Simulation summary

At the HISS level, oxygen-vacancy–hydrogen complex near the interface of an amorphous HfO$_2$ film on amorphous In$_3$GaZn$_2$O$_8$ (2.9 Å deep in a-In$_3$GaZn$_2$O$_8$, measured from interface 1) (remark: one site in one model; includes a wider rearrangement of the stack; a lower structure may be missing; the passivant doesn't stay bonded at the defect; its depth differs with its charge; not checked against measurements) shows a binding energy with respect to atomic H (positive = exothermic binding) at E$_F$ = E$_V$ of amorphous In$_3$GaZn$_2$O$_8$ of 5.42 eV and a hydrogen binding energy (positive when bound, relative to the free atom) for a midgap Fermi level in amorphous In$_3$GaZn$_2$O$_8$ of 3.83 eV.

According to r²SCAN on r²SCAN+rVV10 geometries, a surface O atom (bonded to 3 Mo, and to Si of the adsorbate; 0.3 Å above the adsorbate-free surface's top heavy atom) beside reacted SiH3(NiPr2) (split into C6H16NSi (on O) and H (on Mo)) on p(2×1)-O/Mo(110) (0.5 ML, threefold hollow) (adsorbed at a surface density of 0.89 × 10¹⁴ per cm²) (remark: other products may be lower) has a net Bader charge of the oxygen atom in the ground state of -1.43 e and a net Bader charge of the core-ionized oxygen atom, core-hole charge included of -0.92 e.

At the HSE06 on r²SCAN+rVV10 geometries level, polar o-HfO$_2$ with 6.25% of the cations replaced by Ce ((111) film, in-plane biaxial strain -1%, a single quasi-random Hf$_{30}$Ce$_2$O$_{64}$ configuration) (remark: not checked against measurements) shows a calculated band gap (counting any defect levels) of 4.06 eV.

At the ωB97M-V without VV10//ωB97X-D3(BJ) level, gaseous PbO2 (name: lead dioxide) (remark: not checked against measurements) shows a rotationally averaged electronic polarisability in the static limit of 6.49 Å3.

At the HSE06-D3(BJ)//r²SCAN+rVV10 level, the reaction SiH2Cl* → SiHCl* + H* (decomposition of an adsorbed fragment; the group's H moves to a surface Si atom that is three or more bonds from its site, and its Si atom bonds to a surface Si atom that is two bonds from its site) at the two atoms of one dimer (Si-SiH2Cl and Si-Cl) on Si(001) 2×1 surface without co-adsorbates (2.36 nm² supercell) (remark: not checked against measurements; a bare dimer is flat rather than buckled in some state) shows an energy of reaction of -0.53 eV and an E$_{rxn}$ to the product, at the best site located of -0.83 eV.

At the HSE06 on r²SCAN geometries level, an O atom (bonded to 2 Ga and 2 Zn; 3.32 Å from the defect) at interstitial H (charge +1; as a hydroxyl; nearest metals Ga at 2.4 Å, In at 2.6 Å, Ga at 2.8 Å, Ga at 2.9 Å and Zn at 3.0 Å) in amorphous InGaZnO4 (remark: such values missed their lab check; a learned potential made the glass; includes a lasting rearrangement of the glass) shows a ¹⁷O QCC (C_Q) of 3.71 MHz.

According to B3LYP-D4/C-PCM, the reaction intermediate for Sn–O bond cleavage by F⁻ in Sn(OH)$_3$-OSn(OH)$_3$ (SnO$_2$ cluster model) in aqueous solution (no further explicit waters, etchant at 1 mol/L, a path on which the metal first binds the new group; at this point: with the bond whole and a new group other than water on the metal) has a Sn–O distance to the leaving group of 2.052 Å, a Sn-F bond length (entering group) of 2.034 Å and a bond angle between the newly attached and departing groups of 178 °.

According to DD-RSH-CAM, Cl on N's site in BN (F-43m) has an emission FWHM at 300 K for hole capture in charge state +1 of 0.80 eV.

According to HSE06 on r²SCAN geometries, an H atom (neighbours Ga at 1.65 Å (which has 3 O), Zn at 1.94 Å (3 O); nearest O at 2.65 and 2.81 Å) at an O vacancy holding one H (charge +1; as H on metal; the missing O was bonded to 2 Ga and 2 Zn; nearest metals Ga at 1.9 Å, Zn at 2.1 Å, Zn at 2.5 Å, Ga at 3.0 Å and Zn at 3.1 Å) in amorphous In-Ga-Zn oxide (In:Ga:Zn = 1:3:6) (remark: such values missed their lab check, which had only other elements; a learned potential made the glass) has a quadrupolar coupling C_Q(²H) of 0.048 MHz and an EFG asymmetry parameter η of 0.59.

At the RPBE//r²SCAN+rVV10 level, the reaction O(surface) + 2 HF(g) → 2 F(surface) + H2O(g) on rearranged form of amorphous SiO2 with F, after replacing 0.7 O per nm² by 2 F each (1.45 nm² cell) (remark: not checked against measurements; one patch of a glass that a learned potential made) shows a mean energy of reaction for building up this coverage from zero of -1.25 eV.

According to CCSD(T)//ωB97X-D3(BJ), the OH⁻ + Os(OH) fragmentation channel in DEA to gaseous Os(OH)$_2$ (remark: not checked against measurements; a ground state's spin is unsure) has a thermodynamic threshold (T = 0 K) of 2.51 eV.

At the rev-vdW-DF2 level, the band of the symmetric N-H stretch of hydrogen-bonded NH2 bonded to Si (the higher in wavenumber of 2 such; 2 modes per cell) at the reacting site after the step N-MoF5* + N2H4 → N-MoF4(NHNH2)* + HF (earlier: MoF6 binds at N-H and loses F as HF; one surface proton had also moved) on β-Si3N4(0001) with 6.0 NH2 and 6.0 NH per nm² (1.5 nm² cell) (remark: the product may have lower forms) shows a d$_{avg}$ of the bonds involved in the stretching mode of 1.021 Å.

At the r²SCAN on HSE06 geometries level, substitutional magnesium on the hafnium site (Mg$_{Hf}$) in ordered Hf$_{0.5}$Zr$_{0.5}$O$_2$ (#7) (polar orthorhombic phase, Hf and Zr in alternate (001) planes, charge -1, spin 1/2, about C1 symmetry, nucleus: O with 1 Mg at 2.11 Å, 1 Hf at 2.26 Å and 1 Zr at 2.28 Å, with the most spin) (remark: in a test radical the isotropic part was over 25% off the all-electron value) shows an isotropic ¹⁷O hyperfine constant A$_{iso}$ of -92.8 MHz and an axial component of the ¹⁷O hyperfine tensor, (A∥ − A$_{iso}$)/2 of -116 MHz.

According to r²SCAN with HSE06 band edges, interstitial Ru in ferroelectric LiNbO3 (R3c) (in the growth that favours it most, with chemical potentials relative to the elements of 0 eV for Ru) (remark: a lower state may be missing; not checked against measurements) has an E$_f$(q = 0, E$_F$ = E$_{VBM}$) of 4.17 eV.

At the HSE06 (relaxed in HSE06) level, interstitial H in amorphous In-Zn oxide (In:Zn = 5:1) (174-atom sample no. 7) (remark: a learned potential made the glass; the activation energy is too high, to judge by measurements) shows a percolation barrier for migration, referenced to the deepest site, charge +1 of 1.34 eV.

At the LDA level, perovskite SrHfO3 with 2 interstitial H and 1 Sr vacancy in 8 formula units (lowest arrangement found, stress-free, space group Pm, pseudocubic axes a ≤ b ≤ c, single domain at 0 K and fixed strain) (remark: not checked against measurements) shows an a-axis relative permittivity between −1 and +1 MV/cm of 26.9, a field-induced polarization along a at 1 MV/cm (stiffer sense) of 2.26 μC/cm2, an energy storage density at 1 MV/cm along the a axis, in the stiffer sense of 1.13 J/cm³, a change in a-axis polarization from 0 to 1 MV/cm for the field polarity with the larger response of 2.33 μC/cm2 and a capacitive energy density at an a-axis electric field of 1 MV/cm with the softer polarity of 1.17 J/cm³.

According to r²SCAN+rVV10, the reaction [C4H10O3P]H* + Ru(EtCp)2 → [C4H10O3P]Ru(EtCp)* + EtCpH (Ru(EtCp)2 = bis(ethylcyclopentadienyl)ruthenium) at a full inhibitor layer of butylphosphonic acid (bound by BuPO3H2 + OH* → PC4H10O3* + H2O; 4.5 per nm²), less one molecule per cell, on hydroxylated m-ZrO$_2$(-111), bridging OH coverage 4.5 nm⁻² (surface cell area 1.33 nm²) (remark: not checked against measurements; the reference layer relaxed to a lower form) has a reaction energy to the adsorbed products, relative to the separated reactants of 0.95 eV and an energy of the separated products relative to the separated reactants of 2.11 eV.

According to ωB97M-V/C-PCM//B3LYP-D4, the aqueous cleavage of the Si-O bond of Si(CH3)3-OSi(OH)3 (a cluster model of a silylated oxide or low-k film) by HF with H3O⁺ (3 further explicit waters, etchant at 1 mol/L, its parts already together, direct path with no adduct) (remark: this method missed its lab check; the change with temperature is unreliable) has a log10 k (Eyring, per bond, k in s⁻¹, 80 °C, 1 M preassociated etchant) of -3.0.

At the ωB97M-V//ωB97X-D3(BJ) level, the gas-phase ion-pair formation e⁻ + Cu(acac)(OH2) → Cu(acac)⁻ + H2O⁺ + e⁻ (acac: acetylacetonato) (remark: not checked against measurements) shows a thermodynamic threshold (T = 0 K) of 12.86 eV.

At the PBEsol on rescaled r²SCAN geometries level, a free-standing 1.24 nm diameter [111] nanowire of niobium (#229) (19 atoms/cell) (remark: functionals differ widely on its moments) shows a largest local magnetic moment on any atom of 0.00 μ_B.

At the rev-vdW-DF2 level, CHCCHC on O-precovered Ru(0001) (3.9 O/nm²) (supercell area of 1.02 nm²) shows a minimum bond length from adsorbed-species carbon to surface ruthenium of 1.98 Å, a r$_{max}$(C–C), adsorbate-internal bonds of 1.44 Å and a C–H bond length in the adsorbate of 1.09 Å.

At the RPBE level, the asymmetric 33.6° grain boundary (-2 -13 5)/(-3 -3 2) (Σ33) in fcc Cu (remark: not checked against measurements) shows a specific grain boundary energy of 0.88 J/m^2.

According to r²SCAN+rVV10, h-BN-like Ga$_{0.75}$Sc$_{0.25}$N with 2.08% B substitution on the cation sublattice, layers constrained to be planar (zero external stress, random alloy modelled by one Ga$_{35}$Sc$_{12}$BN$_{48}$ SQS) has a cell volume per cation of 22.98 Å3 and a c/a ratio of 1.361.

According to HSE06 on r²SCAN geometries, an O atom (bonded to 3 In; 3.15 Å from the defect) at interstitial H (charge -1; as a hydroxyl; nearest metals Ga at 2.4 Å, In at 2.7 Å, In at 2.8 Å, In at 2.8 Å and In at 3.2 Å) in In-Ga-O in the amorphous phase (In:Ga at. ratio 2:1) (remark: such values missed their lab check; a learned potential made the glass; it may ionize in a larger cell; metals trap two of the electrons, and in HSE06 such forms are almost never as stable as charge +1) has a ¹⁷O QCC (C_Q) of 4.98 MHz.

At the ωB97M-V//ωB97X-D3(BJ) level, cleavage of the PdF$_3$–F bond in gas-phase PdF$_4$ (remark: not checked against measurements) shows a D_0 of 1.41 eV.

According to GGA-PBEsol, Ruddlesden-Popper Sr2ZrO4 ((001) film at -2% biaxial strain, space group Pbca, the ideal Ruddlesden-Popper cell's axes a ≤ b, single domain at 0 K and fixed strain) (remark: not checked against measurements) has an effective dielectric constant perpendicular to the film plane over a ±1 MV/cm field range of 15.1, a change in out-of-plane polarization from 0 to 1 MV/cm of 1.25 μC/cm2 and a stored energy density at an out-of-plane field of 1 MV/cm of 0.63 J/cm³.

At the LC-ωPBE-D3(BJ)/SMD//B3LYP-D4 with no outer waters level, the aqueous conversion of [Hf(NO2)(OH)3(H2O)2] (distorted octahedral, singlet, ligand bound by 1 O) to [Hf(NO2)(OH)3(H2O)] (octahedral, singlet, ligand bound by 2 O) (balanced by liquid water; ligand, in any protonation state: nitrite) (remark: not checked against measurements) shows a ΔG⦵ at 25 °C of 2.5 kJ mol⁻¹.

According to r²SCAN+rVV10, (Zn, W) co-doped rutile TiO$_2$ with 1 Zn and 1 W on Ti sites in 8 formula units (lowest in energy of the arrangements tried, relaxed to σ$_{ij}$ = 0, Cm space group) (remark: not checked against measurements; functionals give different space groups) has a largest O displacement magnitude u$_{max}$ from ideal positions of 0.17 Å.

According to LAK, PdBi (P63/mmc) (remark: not checked against measurements) has a resistivity–mean free path product for transport along a, constant-λ approximation of 9.92 ×10⁻¹⁶ Ω m², a c-axis ρ₀λ figure of merit in the constant-mean-free-path approximation of 11.8 ×10⁻¹⁶ Ω m² and a ρλ averaged over directions at constant λ of 10.5 ×10⁻¹⁶ Ω m².

At the r²SCAN-D4//ωB97X-D3(BJ) level, the gas-phase ion-pair formation e⁻ + PCl2(SMe) → PCl2⁺ + SMe⁻ + e⁻ (remark: not checked against measurements) shows a thermodynamic threshold (T = 0 K) of 9.53 eV.

According to RPBE//rev-vdW-DF2, the reaction RuCl* + H* → Ru* + HCl* on Ru/Si-terminated CsCl-type RuSi(110) (remark: this method puts whole depositions too far uphill) has a surface reaction energy ΔE, each adsorbate in its own cell of 1.54 eV.

At the LAK level, interstitial O in a stack of monoclinic ZrO$_2$(010) between TiN(001) electrodes with 5.5 extra O per nm² (in the electrode, 2.4 Å from interface 1, 9.2×10¹³ cm⁻²) (remark: one site in one model; the defect moves or rebonds away from this site; not checked against measurements) shows an E$_{form}$ (E$_F$ = electrode Fermi level, μ referenced to molecular O$_2$) of -0.69 eV.